Computed values

## KAl(SO4)2 in R-3
DFT-r2SCAN results
ρ: 2.81 g/cm3
E_hull (compound itself excluded from the hull): -31 meV atom⁻¹
cohesive energy of the solid: 4.81 eV/atom
measured: KAl(SO4)2 (P321): density 2.75 g/cm³

## HfNbN2 in P63/mmc
DFT-PBEsol results
ρ: 11.38 g/cm3
DOS at the Fermi level: 0.48 per eV per atom

## NaYSe2 in R-3m
r2SCAN+rVV10 results
ρ: 4.45 g/cm3
E_hull (compound itself excluded from the hull): -155 meV atom⁻¹
cohesive energy of the solid: 4.71 eV/atom

## Cu2Ge3As4 in I-4m2
DFT-r2SCAN results
ρ: 5.56 g/cm3
E_hull (compound itself excluded from the hull): 39 meV atom⁻¹
cohesive energy of the solid: 3.45 eV/atom
DOS at the Fermi level: 0.36 per eV per atom